Calculated properties

r2SCAN+rVV10 gives Pu3Sb (Pm-3m) a density of electronic states at εF of 3.00 per eV per atom.